Simulation summary

According to r²SCAN, a Ga atom (bonded to 4 O; 2.92 Å from the defect) at interstitial H (charge -1; as H on metal; nearest metals Ga at 1.6 Å, In at 2.7 Å, Ga at 2.7 Å, Ga at 2.9 Å and Zn at 2.9 Å) in amorphous InGaZnO4 of low density (5.24 g/cm³) (remark: such values missed their lab check; a learned potential made the glass; usually not the lowest form at this charge) has a quadrupole coupling C_Q of ⁷¹Ga of 20.3 MHz and a field-gradient asymmetry η of 0.40.